First-principles data

[r2SCAN+rVV10] (210) slab in vacuum with 26 cation layers cleaved from bulk rock-salt MgO (space group Fm-3m), before adsorption (remark: not checked against measurements): ⟨d_bond⟩ in cation layer 7 from the surface (both faces averaged) = 2.096 angstrom, ⟨d_bond⟩ in cation layer 8 from the surface (both faces averaged) = 2.094 angstrom, ⟨d_bond⟩ in cation layer 9 from the surface (both faces averaged) = 2.093 angstrom, ⟨d_bond⟩ in cation layer 10 from the surface (both faces averaged) = 2.094 angstrom, ⟨d_bond⟩ in cation layer 11 from the surface (both faces averaged) = 2.094 angstrom, ⟨d_bond⟩ in cation layer 12 from the surface (both faces averaged) = 2.093 angstrom
[r2SCAN+rVV10] slab model of the orthorhombic Pca21 HfO2 (011) surface (free-standing, 10 cation layers), polar axis ∥ c, adsorbate-free (remark: not checked against measurements; it may have no barrier to the lower form; only metastable): avg. bond length (cation layer no. 7 from the +P surface) = 2.114 angstrom, avg. bond length (cation layer no. 8 from the +P surface) = 2.119 angstrom, avg. bond length (cation layer no. 9 from the +P surface) = 2.121 angstrom, avg. bond length (cation layer no. 10 from the +P surface) = 2.077 angstrom
[r2SCAN+rVV10] a free-standing (101) film of 7 cation layers cut from non-polar orthorhombic (Pbcn) ZrO2, indexed on a 5.0 × 5.6 × 5.2 Å cell, bare (remark: not checked against measurements; the Pbcn crystal isn't quite a minimum): mean bond length in cation plane 7 from the higher-E_vac surface = 2.094 angstrom
[r2SCAN+rVV10] isolated slab with 8 metal-atom layers built from bulk P42/nmc Hf0.5Zr0.5O2 in the (100) orientation, indexing basis (a, b, c) = (3.6, 3.6, 5.2) Å, interleaved Hf and Zr planes, 2×1 surface mesh, both faces bare (remark: not checked against measurements; it may have no barrier to the lower form; only metastable): mean bond length in cation plane 7 from the higher-E_vac surface = 2.132 angstrom, mean bond length in cation plane 8 from the higher-E_vac surface = 2.117 angstrom